[r2SCAN meta-GGA] orthorhombic MoSi4W [Cmmm], V_W^{×}, 48-atom cell: near-Fermi-level density of states (DOS, window half-width ≈ 0.4 eV) = 0.081 states/eV per atom